crystal, symmetry, method, result
Y3Ni2B2N3, #139, r2SCAN, real part of the dielectric function at 633 nm 4.9; ε″(633 nm) 5.6
ScAu2Sb, #123, r2SCAN, 5p orbital population per Sb atom (occupied states) 3.7; occupied Sb 5p band center relative to the Fermi level -3.72 eV
BaCd2Ge2, #139, r2SCAN, "lightness in the CIE L*a*b* color space 76; CIELAB a* -1; b* value 0.00; CIE 1976 a,b chroma 1"
BaSrZrS4, I4mm, r2SCAN+rVV10, Zr–S nearest-neighbor distance 2.47 Å; Sr–S nearest-neighbor distance 2.94 Å; Ba–S nearest-neighbor distance 2.99 Å
Zr5AuSb3, #193, r2SCAN, volume 21.5 Å3/atom
AcTc2O8Br, #12, HSE06, calculated smallest valence-to-conduction band separation at the same k-point 3.11 eV; calculated band gap with SOC 2.91 eV; calculated smallest same-k valence-to-conduction gap with SOC 2.97 eV
MnFeRuAs, #216, r2SCAN, log-log slope of magnetic moment versus volume 1.18; bulk modulus −V(∂P/∂V) 170 GPa
La2PdAgSb4, P-4m2, r2SCAN+rVV10, "lightness in the CIE L*a*b* color space 72; CIELAB a* -2; b* value -4; CIE 1976 a,b chroma 4"